Calculations on rhombohedral Mn2O14Pr3Sb3 (R-3m) with HSE06 (remark: 4f levels left out) yield a calculated band gap of 2.40 eV.
Calculations on tetragonal Ag2Br7K3 (I4/mmm) with HSE06 yield a calculated band gap of 0.00 eV.
Calculations on orthorhombic MgO2Rb2 (Ibam) with HSE06 yield a calculated band gap of 3.98 eV.
With HSE06, we obtain for orthorhombic ordered K1.5Li0.5Se (Ibam) a calculated band gap of 2.96 eV.
Calculations on Sr2CoO3Cl (P21/m) with HSE06 yield a calculated band gap of 2.88 eV.
Calculations on cubic Ba2FeGdO6 (Fm-3m) with HSE06 yield a calculated band gap of 1.87 eV.
With HSE06, we obtain for triclinic Mn6O12Ti (P-1) a calculated band gap of 1.86 eV.
Calculations on monoclinic CrSe4Zr2 (C2/m) with HSE06 yield a calculated band gap of 0.00 eV.
With r²SCAN, we obtain for tetragonal Ag3CaLa2 (P4/mmm) a calculated band gap of 0.00 eV.
With HSE06, we obtain for tetragonal Ba2O6PdRu (I4/m) a calculated band gap of 0.40 eV.
With r²SCAN, we obtain for tetragonal FrIn3 (I-4m2) a calculated band gap of 0.11 eV.
With r²SCAN, we obtain for orthorhombic NbO8Se2Y (Cmce) a calculated band gap of 2.79 eV.
With HSE06, we obtain for trigonal B2NdO6Rb3 (P-3m1) (remark: 4f levels left out) a calculated band gap of 4.38 eV.
With r2SCAN+rVV10, we obtain for trigonal Br2Gd2Si (P-3m1) a calculated band gap of 0.19 eV.
Calculations on triclinic As2CsMoO8 (P-1) with HSE06 yield a calculated band gap of 1.80 eV.
Calculations on orthorhombic FeHf3 (Immm) with r²SCAN yield a calculated band gap of 0.00 eV.
Calculations on monoclinic Ca8MgSr2 (C2/m) with r²SCAN yield a calculated band gap of 0.00 eV.
Calculations on Ba2BiGa11O20 (Cm) with HSE06 yield a calculated band gap of 4.94 eV.
Calculations on Er2SiAt2 (P-3m1) with HSE06 (remark: 4f levels left out) yield a calculated band gap of 0.36 eV.
With HSE06, we obtain for monoclinic CaSe2 (C2/c) a calculated band gap of 1.19 eV.
With HSE06, we obtain for orthorhombic F5O2Y3 (Pnma) a calculated band gap of 7.54 eV.
With HSE06, we obtain for TiH2Cl3 (P63/mmc) a calculated band gap of 2.53 eV.
With HSE06, we obtain for triclinic Te3Y2 (P-1) a calculated band gap of 1.38 eV.
Calculations on triclinic C12H14N2O10U (P-1) with r2SCAN+rVV10 yield a calculated band gap of 2.40 eV.